Calculated properties

Calculations on an O atom (bonded to 3 Ga at 1.85 to 1.91 Å) in amorphous InGaZnO4 (defect-free, quenched sample 1) with HSE06 on r2SCAN geometries (remark: such values missed their lab check; a learned potential made the glass) yield a quadrupole coupling C_Q of ¹⁷O of 5.57 MHz.